RPBE ΔSCF on r2SCAN+rVV10 geometries predicts that a surface Ti atom (bonded to 5 N, and to O of the adsorbate; 0.3 Å above the adsorbate-free surface's top heavy atom; one of 3 alike) beside the adsorbed product of the step RuO4 → RuO3* + O* on bare TiN(100) (coverage 0.86 per nm²) (remark: its lab check passed, but had no case like this; may be in another magnetic state; its calibration, in a metal, may not carry over; the product may have lower forms) has a core-level Ti 2p3/2 binding energy (from the Fermi level, calibrated to one measured line) of 455.16 eV.
RPBE ΔSCF on r2SCAN+rVV10 geometries gives a surface Ti atom (bonded to H and 8 Si, and to C and Ru of the adsorbate; level with the adsorbate-free surface's top heavy atom; one of 2 alike) beside intact adsorbed RuCp2 on bare C54-TiSi2(001) (coverage 0.64 per nm²) (remark: its lab check passed, but had no case like this; the thin slab distorts; the surface is metastable, as it has a lower form; partly dissociated, with a bond stretched by over 18%; its calibration, in a metal, may not carry over) a core-level Ti 2p3/2 binding energy (from the Fermi level, calibrated to one measured line) of 453.88 eV.